formula, space group, method, result
CuZnP, "P6₃mc, no. 186", DFT-HSE06, calculated E_gap 0.00 eV
Sr₂PdTl, "Amm2, no. 38", DFT-r2SCAN, calculated E_gap 0.00 eV
palladium diselenide, "Pa3̄, no. 205", DFT-PBEsol, Allen–Dynes logarithmic average frequency 12.7 meV; clean-limit London penetration depth 78 nm; ξ_0 (clean limit) 34 nm; Fermi-surface variation of the superconducting energy gap Δ 46 %; λ⟨ω²⟩ 219 meV²
Th2BP, R-3m, DFT-r2SCAN, net magnetic moment μ 0.00 Bohr magnetons per atom
LaZrN₂, "R3̄m, no. 166", r2SCAN+rVV10, density ρ 7.38 g/cm^3; E_compound − E_competing phases -39 meV per atom; cohesive energy of the solid 6.79 eV/atom; N(E_F) 0.27 per eV per atom
Ba2AcAu3Si3, P-6m2, r2SCAN+rVV10, net magnetic moment μ 0.00 Bohr magnetons per atom
Ca₂HgGa, "Fm3̄m, no. 225", linear response in PBEsol, EPC constant λ 0.47
CsBiTa₂O₇, "Pmc2₁, no. 26", DFT-r2SCAN, cell volume per atom 15.7 A^3/atom
La₂Ni₂I, "Ama2, no. 40", DFT-PBEsol, net magnetic moment μ 0.00 Bohr magnetons per atom
LiNi₂CrO₄, "Fmmm, no. 69", r2SCAN+U, "largest local moment 2.45 Bohr magnetons; saturation magnetization 0.00 T; lowest energy among non-FM spin configurations, referenced to FM -90 meV per magnetic atom"
Sr4OI3Br3, P63mc, DFT-r2SCAN, cell volume per atom 32.6 A^3/atom
tetragonal bismuth(III) oxybromide, -, DFT-r2SCAN, net magnetic moment μ 0.00 Bohr magnetons per atom